Compound & Space group & System & Theory & Remark & Result \\
\hline
ordered TiSi$_{0.5}$Ge$_{1.5}$ & C2, No. 5 & -0.5% uniaxial deformation along [001] & SCAN & - & electronic density of states near the Fermi level (within about 0.2 eV) 0.339 states/eV per atom \\
ZrSi$_{5}$C$_{6}$ & P3m1, No. 156 & - & PET-OMat-S (machine-learned potential) & - & volume 11.4 Å³/atom \\
YLuSi2O7 & C2 & +1% uniaxial strain along [001] & DFT-PBE & - & volume 13.1 Å³/atom \\
ZnV2P4O14 & P-1 & - & SevenNet-l3i5 (machine-learned potential) & - & volume 12.3 Å³/atom \\
AlBiS$_{3}$ & P2$_{1}$/m, No. 11 & - & PBE0@PBE & - & theoretical band-gap energy 2.76 eV \\
CsLiH4SO5 & Cm & +3% biaxial strain in the (001) plane & r2SCAN+rVV10 & doubtful & harmonic mean of the directional hole effective masses 3.287 m0 \\
Ni$_{2}$PtTiSi$_{4}$ & Pm, No. 6 & - & DFT (r2SCAN) & - & ΔH$_{f}$ -0.42 eV/atom \\
Ti$_{3}$C$_{2}$ & R3m, No. 160 & - & LAK & - & volume 12.5 Å³/atom \\